First-principles data

Crystal; Symmetry; Functional; Remark; Result
Ag3InGa2Se6; C2/m; DFT (PBEsol); -; electronic density of states near the Fermi level (within about 0.4 eV) 0.351 states/eV per atom
tetragonal MoSe2; P42/mnm; HSE06 hybrid DFT; -; electronic density of states near the Fermi level (within about 0.2 eV) 0.475 states/eV per atom
tetragonal NaAgCrO4; I-4; r2SCAN meta-GGA; doubtful; harmonic average of the effective mass of holes over crystal directions 7.409 mₑ
orthorhombic Hf4Ge3Sn; Cmm2; DFT (PBEsol); doubtful: it relaxed to a cell whose proportions differ from the given one's by over 8%; enthalpy of formation -0.4 eV per atom